First-principles data

Q: What does r2SCAN+D3(BJ) give for monoclinic CuInBr4 (C2/m) ((100) biaxial strain, ε = +2.4%)?
A: The calculated energy gap is 0.66 eV.

Q: What does HSE06+D3 give for HgS (Pnma)?
A: The calculated energy gap is 2.70 eV.
As measured, HgS (hexagonal, P3121) has a band gap of 2.0 eV (300 K).

Task: estimate the LDA result for tetragonal Sc3Ru2Ga (P4/mmm).
Answer: calculated energy gap 0.00 eV

Task: estimate the CAM-B3LYP result for orthorhombic In5P2Sb3 (Imm2).
Answer: calculated energy gap 2.58 eV